First-principles data

* cubic yttrium(III) oxide, copper substituting for yttrium, charge +2, spin 1, on the Y site with 6 O at a mean 2.28 Å, about C1 symmetry, nucleus: O with 4 Y at 2.18 to 2.39 Å, 2.76 Å from the atom with the most spin: HSE06 (remark: a lower, rearranged state exists) ¹⁷O principal hyperfine coupling constant (smallest in magnitude) -0.20 MHz, intermediate-magnitude principal value of the ¹⁷O hyperfine tensor -2.32 MHz, ¹⁷O principal hyperfine coupling constant (largest in magnitude) -22.8 MHz, core contribution to the ¹⁷O Fermi contact term 7.03 MHz
* HfO2 (Pca21), Al on Hf's site next to N on O's site, charge +1, spin 1/2, on the O site with 3 Hf at a mean 2.10 Å, about C1 symmetry, nucleus: O with 3 Hf at 2.03 to 2.13 Å, 2.59 Å from the atom with the most spin: PBEsol on HSE06 geometries (remark: the electron may be partly the host's own) ¹⁷O hyperfine coupling (A$_{xx}$ + A$_{yy}$ + A$_{zz}$)/3 -8.68 MHz, anisotropic ¹⁷O hyperfine coupling constant b (A∥ = a + 2b) -6.73 MHz, ¹⁷O nuclear quadrupole coupling e²Qq/h 1.42 MHz, N↑ − N↓ in the atom's Voronoi cell 0.042 electrons
* Fe/Ti(0001) (single adatom, B step, triangular microfacet): PBEsol (remark: the same calculation in r2SCAN+rVV10 missed its lab check on barriers; the adatom is metastable, as it's lower once it enters or rearranges the surface; a lower route may have been missed; functionals disagree on its spin) diffusion barrier for hopping along the lower step edge 0.237 eV
* Al$_3$Ir (P6$_3$/mmc), C_Ir-derived rearranged defect: LAK + defect scattering theory (remark: not checked against measurements; the lattice has imaginary phonons in one or more functionals; may not be converged with the cell's size; a host atom left its site as it relaxed; may depend on the cell's size) direction-averaged residual resistivity per atomic percent in the dilute limit 102 μΩ cm per at.%
* amorphous In-Zn mixed oxide with a molar In-to-Zn ratio of 1:2, O atom (bonded to 1 In and 3 Zn at 1.94 to 2.20 Å), undefected host, quenched structure no. 6: r2SCAN (remark: such values missed their lab check; a learned potential made the glass) ¹⁷O C_Q 1.70 MHz, asymmetry parameter of the nuclear quadrupole interaction 0.11
* P at the coincidence interface between Rh(111) and bcc Ta(110), most open Rh site, substitutional, solute density 1 per 0.75 nm², matching ratio 6:5 surface cells, θ = 19.5°, Ta strain of -0.4% and -2.4%: r2SCAN (remark: not checked against measurements; an idealized interface, with no sites tried inside the Ta) E$_{seg}$ relative to a substitutional site in bulk Rh (negative if bound) -0.53 eV
* Rh (Fm-3m), randomly placed Mg atoms on Rh sites, 2.9 per 100 lattice sites: r2SCAN on PBEsol geometries approximate Rh share of the projected DOS at the Fermi level 100 %, approximate Mg share of the projected DOS at the Fermi level 0.0 %
* amorphous HfO2 on monolayer WS2, O atom (bonded to 2 Hf at 1.93 to 1.96 Å with an angle of 139°; 3.7 Å from the defect's centre; 6.6 Å into the amorphous HfO2 from the other interface) at an O vacancy (charge 0; 6.2 Å into the amorphous HfO2 from the interface) in a stack: r2SCAN ΔSCF on HSE06+D3(BJ) geometries (remark: atoms' shifts narrowly missed their lab check; one small model of the interface) O 1s XPS peak shift toward higher binding energy from the average position inside the amorphous HfO$_2$ before the defect is introduced -0.59 eV
* 4H-SiC (P63mc), K on Si's site, 4H polytype, quasi-cubic (k) Si site, charge +1, 2 unpaired electrons, no free-carrier scattering, averaged over directions: PBEsol (partly with r2SCAN force constants) + T-matrix and Boltzmann transport (remark: the same calculation in r2SCAN missed its lab check on dopants that give free carriers; the defect's scattering is probably a little low; leaves out scattering by the defect's spin or reorientation; from a small supercell, whose images affect the defect strongly) phononic thermal conductivity at 300 K with 1 × 10¹⁷ defects per cubic centimeter 420 W/m-K, lattice thermal conductivity κ$_L$ (300 K, 1e18 defects/cm³) 386 W/m-K, lattice thermal conductivity κ$_l$ (300 K, 1e19 defects/cm³) 274 W/m-K, lattice thermal conductivity at 300 K for a defect concentration of 1 × 10²⁰ cm⁻³ 121 W/m-K
* surface step SiCl$_4$* → SiCl$_3$* + Cl* on the Ni termination of δ-Ni$_2$Si(100) (cell axes b < a < c) covered beforehand with 5.7 CO per nm², slab area 1.05 × 10⁻¹⁴ cm² per cell: rev-vdW-DF2 (remark: this method missed its lab check on clean surfaces' barriers; the layer rearranges into a higher form than its reference, and a lower one may exist; any barrier to entering the layer is left out) apparent activation energy relative to the gas-phase reactant 0.14 eV
* the reactant complex of the gas-phase protolysis HfCl4 + (CH3)3CNH2 → Hf((CH3)3CNH)Cl3 + HCl, singlet: PBE0-D3(BJ)//ωB97X-D3(BJ) (remark: not checked against measurements) H − H(separated reactants) at 298 K -98.8 kJ mol⁻¹
* SiH$_2$I$_2$(ads) → SiH$_2$I(ads) + I(ads) on Si-terminated NbSi$_2$(10$\bar{1}$2), CH$_3$O-precovered at 7.8 nm⁻², slab area 1.53 × 10⁻¹⁴ cm² per cell: rev-vdW-DF2 (remark: this method missed its lab check on clean surfaces' barriers; the surface itself rearranges; the layer rearranges into a higher form than its reference, and a lower one may exist; an adsorbed state may be short-lived; the saddle has no imaginary mode on a rigid slab) E$_a$,rev (from separately adsorbed products) 2.08 eV
* (0001)-oriented β-Si$_3$N$_4$ covered by NH$_2$ and NH species at respective areal densities of 6.0 and 6.0 per nm², etch step (*N)2(*NH)SiF + HF(g) + MeOH(g) → (*N)2SiF2···*NH2 + CH3OH(g) (HF adding across the Si-N back bond (to *NH), with MeOH as the proton's relay), simulation box with 1.50 nm² in-plane area: HSE06-D3(BJ)//r2SCAN+rVV10 with a ωB97M-V cluster correction (remark: r2SCAN+rVV10 missed its lab check on barriers; a higher saddle may lie on the way) reaction barrier measured from the adsorbed initial state 1.55 eV, transition-state energy minus the sum of the isolated reactant energies 0.12 eV, reverse barrier from the adsorbed products 0.54 eV, overall activation energy (maximum energy rise from any state to any later state, desorption included) 1.64 eV
* non-crystalline Al$_3$O$_3$N, reaction Al-N + HCl → Al-Cl + H-N of one molecule with one Al-N bond, 3 typical bonds, averaged: rev-vdW-DF2 on r2SCAN+rVV10 geometries (remark: the same calculation in r2SCAN+rVV10 missed its lab check on reaction energies; a learned potential made the glass; the search is unsure in glasses with a metal; many such bonds gave no path; at some sites the attacked bond doesn't fully break; at some sites it includes a lasting rearrangement of the glass) reaction energy relative to the gas-phase molecule and the pristine glass (negative = exothermic) 2.32 eV
* gallium antimonide (F$\bar{4}$3m), substitutional Cd on the Ga site at the Sb-core 30° Shockley partial, Burgers vector 1/6⟨112⟩, line along ⟨110⟩, glide plane (111), core structure: glide set, with its core atoms paired along the line, one defect per 17.3 Å of line: HSE06 on r2SCAN geometries (remark: the same calculation in r2SCAN missed its lab check in Si; includes the potential of a charged line, which depends on the cell; an electronic state is unsure) defect–dislocation binding energy for q = -1, positive for attraction 0.44 eV
* perovskite-phase BaTiO$_3$ with 1 scandium and 1 niobium co-substituted for titanium in every 8 formula units, lowest-energy config. found, stress = 0, SG Cm, pseudocubic a ≤ b ≤ c: LDA (remark: not checked against measurements; the cell is polar, so this may be a frozen ferroelectric's response; includes local shifts around the defects) P$_{ion}$ (formal charges) 15.9 μC/cm²